DFT results

At the PBEsol+DMFT level, Fe3As2O8 (P-1) shows a theoretical band gap of 2.4 eV.

At the DFT-HSE06 level, Rb2SI4 (I4/mmm) (on the lattice of Rb2SBr4) shows a theoretical band gap of 2.0 eV.

At the DFT-HSE06 level, rhombohedral In2Al5As4Sb3 (R3m, No. 160) (uniaxial [0001] strain of +1.5%) shows a theoretical band gap of 0.2 eV.

At the DSH level, tetragonal C2HgN2 (I-42d, No. 122) shows a theoretical band gap of 8.6 eV.

According to DD-r2SCANH, triclinic CsB3S5 (P1, No. 1) (+3% strain along the [100] axis, no transverse cell relaxation) has a theoretical band gap of 4.5 eV.

At the DFT (LDA) level, monoclinic ditellurium iodide (C2/m, No. 12) ([001], [010] shear strain component = +2.25%) shows a theoretical band gap of 0.2 eV. When unstrained Te2I (phase not stated) is measured, the band gap is 0.69 eV (single crystal, thermal gap from conductivity, electrical conductivity vs temperature).

According to HSE06+D3(BJ), monoclinic C28H16N2 (C2/c, No. 15) ([010], [001] shear strain component = +3.6%) (remark: doubtful: the cell isn't fully relaxed) has a theoretical band gap of 2.2 eV.

At the mBEEF level, HgZnSeTe (C2) (P1 order with 50% unlike pairs) shows a theoretical band gap of 0.3 eV.